First-principles data

compound & space group & theory & result & measured \\
\hline
Cd4 Ir1 & Im-3m, No. 229 & PBEsol with the coupling to phonons & Sommerfeld coefficient 8.88 mJ/(mol K²) & - \\
filled skutterudite YOs₄P₁₂ & - & r2SCAN & net spin moment 0.00 μB/atom & - \\
N3 S1 Sc4 & R-3m, No. 166 & r2SCAN & ρ(300 K) for 8 nm × 8 nm wire from r2SCAN 30.8 μΩ·cm; ρph(300 K) × density 79.3 μΩ cm g/cm³ & - \\
hexagonal Pd2Ge & P-62m & r2SCAN & density ρ 10.50 g/cm3; E_coh per atom 4.55 eV per atom; DOS(EF) 0.21 per eV per atom & density 10.69 g/cm³ (Fe2P type, X-ray density) \\
Ge4 Si1 & I4₁/a, No. 88 & r²SCAN+rVV10 & electron effective mass 0.21 m₀ & - \\
In1 Ru2 Ta1 & Fm-3m, No. 225 & r2SCAN & ΔEf -0.43 eV per atom & - \\
CsBTeS & C2/m & r²SCAN, of the electrons alone, at long wavelengths & optical anisotropy Δn 0.473; optical index n 1.964 & - \\
Cs2 O7 Pb2 Sn2 & P-3m1, No. 164 & r²SCAN+rVV10 & density ρ 5.92 g/cm3; energy above the convex hull of competing phases 87 meV atom⁻¹; E_coh per atom 4.28 eV per atom & - \\